| Crystal | System | Theory | Remark | Bader charge on Hf in the ground state [e] | Bader charge on Hf in the core-hole state, including the charge of the hole [e] |
|---|---|---|---|---|---|
| OH-terminated m-HfO<sub>2</sub>(001) (7.6 bridging OH nm⁻²) | surface Hf atom (bonded to 6 O, and to F of the adsorbate; 1.0 Å below the adsorbate-free surface's top heavy atom) beside reacted HF (split into F (on Hf) and H (on O)), coverage 0.95 per nm² | r2SCAN on r2SCAN+rVV10 geometries | other products may be lower | 2.70 | 2.87 |